We ran MACE-MPA-0 (machine-learned potential) on a (001) slab of fcc platinum (7.9 Å film) and found that its specific surface energy is 1.99 J m-2. When Pt (Fm-3m) is measured, the mean surface energy is 2.28 J/m² (polycrystal). When a (10-10) slab of wurtzite indium(III) nitride (No. 186) (12.3 Å film) is calculated with PBE+D3, the specific surface energy is 1.43 J m-2. We ran PBE on a (100) slab of kesterite Ag2ZnSiSe4 (9.0 Å film) and found that its specific surface energy is 0.36 J m-2. We ran PBEsol on a (11-20) slab of rhombohedral CsRbH2 (No. 166) (8.6 Å film) and found that its specific surface energy is 0.23 J m-2. We ran PBE on the (100) surface of Ru2CuAl (Pmn21) (8.6 Å film) (remark: doubtful: it includes the strain energy of another functional's geometry) and found that its specific surface energy is 1.59 J m-2. When a (110) slab of cubic cesium fluorosilicate (Cs2SiF6) (No. 225) (6.3 Å film) is calculated with LDA (remark: doubtful: it includes the strain energy of another functional's geometry), the specific surface energy is 0.24 J m-2. When a (11-20) slab of rhombohedral Ga2AsSb (No. 160) (10.4 Å film) is calculated with r2SCAN (remark: doubtful: it includes the strain energy of another functional's geometry), the specific surface energy is 0.56 J m-2. When a (11-20) slab of rhombohedral Pb4S2SeTe (No. 160) (4.4 Å film) is calculated with r2SCAN (remark: doubtful: it includes the strain energy of another functional's geometry), the specific surface energy is 0.21 J m-2. We ran PBEsol on a (010) slab of orthorhombic TaNbW2O8 (No. 35) (7.0 Å film) and found that its specific surface energy is 1.37 J m-2. We ran PET-OMAD-S (machine-learned potential) on a (110) slab of tetragonal niobium phosphide (NbP) (No. 109) (5.9 Å film) and found that its specific surface energy is 2.41 J m-2. We ran PBE on a (100) slab of orthorhombic HZO (HfZrO4) (No. 59) (7.2 Å film) and found that its specific surface energy is 0.92 J m-2. When a (001) slab of altaite (lead(II) telluride) (6.4 Å film) is calculated with PBE (remark: doubtful: it includes the strain energy of another functional's geometry), the specific surface energy is 0.11 J m-2. We ran PBEsol on the (10-10) surface of hcp Ru (P63/mmc) (11.8 Å film) (remark: doubtful: it includes the strain energy of another functional's geometry) and found that its specific surface energy is 3.37 J m-2. When a (010) slab of orthorhombic TiTaWMo (No. 35) (6.8 Å film) is calculated with EAM (force field), the specific surface energy is 2.01 J m-2. We ran WC on a (110) slab of fct iron platinum (9.5 Å film) (remark: doubtful: it includes the strain energy of another functional's geometry) and found that its specific surface energy is 2.66 J m-2. When the (010) surface of Nb2Se3 (P21/m) (6.9 Å film) is calculated with r2SCAN (remark: doubtful: it includes the strain energy of another functional's geometry), the specific surface energy is 0.80 J m-2. We ran SCAN on a (11-20) slab of hexagonal KSn2AsBr2 (No. 187) (8.3 Å film) (remark: doubtful: it includes the strain energy of another functional's geometry) and found that its specific surface energy is 0.25 J m-2. When the (0001) surface of ScZn3 (P63/mmc) (4.3 Å film) is calculated with PBE (remark: doubtful: it includes the strain energy of another functional's geometry), the specific surface energy is 1.06 J m-2. We ran PET-OMAD-S (machine-learned potential) on a (11-20) slab of hexagonal LiCuPb (No. 194) (7.0 Å film) and found that its specific surface energy is 0.67 J m-2. When a (010) slab of monoclinic PbSn2O3 (No. 11) (5.9 Å film) is calculated with MACE-MPA-0 (machine-learned potential), the specific surface energy is 0.45 J m-2. When a (100) slab of tetragonal YCo2Ge2 (No. 139) (3.9 Å film) is calculated with PBE (remark: doubtful: it includes the strain energy of another functional's geometry), the specific surface energy is 1.62 J m-2. We ran r2SCAN on a (110) slab of cubic PbGe (No. 216) (13.7 Å film) (remark: doubtful: it includes the strain energy of another functional's geometry) and found that its specific surface energy is 0.61 J m-2. When a (110) slab of orthorhombic WMoSi4 (No. 67) (5.9 Å film) is calculated with PBEsol, the specific surface energy is 2.75 J m-2. When a (110) slab of tetragonal IrCu (No. 123) (7.5 Å film) is calculated with PBEsol, the specific surface energy is 2.46 J m-2.